Crystal & Symmetry & Case & Theory & Result \\
\hline
cubic Mn$_3$CrPt$_{12}$ & No. 229 & - & DFT (r2SCAN) & DOS within ~0.4 eV of E$_F$ 0.848 states/eV per atom; spin polarization P close to the Fermi level 30.84 %; Hill-averaged shear modulus G$_H$ 94.47 GPa; Young's modulus (Voigt–Reuss–Hill average) 249.1 GPa; highest zone-center phonon frequency of the computed cell 214.4 1/cm; maximum spin magnetic moment on a single atom 4.171 μ_B \\
tetragonal SrLa$_4$ & No. 139 & Ta on the Sr site (TaSr), 1 in 5 & hybrid DFT (HSE06) & DOS within ~0.4 eV of E$_F$ 1.218 states/eV per atom \\
monoclinic ordered SrZnIn$_{1.5}$Ga$_{1.5}$ & No. 5 & - & hybrid DFT (HSE06) & DOS within ~0.4 eV of E$_F$ 0.259 states/eV per atom; highest zone-center phonon frequency of the computed cell 219.1 1/cm; ΔH$_{mix}$ relative to SrZnIn$_3$ (I4mm) and SrZnGa$_3$ (I4mm) 26.01 meV atom⁻¹ \\
hexagonal Ti$_2$ZnN & No. 194 & - & rev-vdW-DF2 & DOS within ~0.4 eV of E$_F$ 0.567 states/eV per atom \\
beta1-Cu3Al & Fm-3m & Pd substituting for Al, 1 in 8 & LDA (VWN) & DOS within ~0.4 eV of E$_F$ 0.272 states/eV per atom \\
NiCu7Zn4 & P-1 & neutral Zn vacancy (site 2 of 2), 24-atom cell & DFT (r2SCAN) & DOS within ~0.4 eV of E$_F$ 0.342 states/eV per atom \\
In6N2P3Sb & Pm & Ge substituting for P (site 3 of 3), 1 in 6 & DFT-LDA & DOS within ~0.4 eV of E$_F$ 0.172 states/eV per atom \\
tetragonal Hf$_3$Ti$_4$N$_7$ & No. 107 & C on the N site (CN) (site 1 of 7), 14.3% C & OFR2 & DOS within ~0.4 eV of E$_F$ 0.346 states/eV per atom \\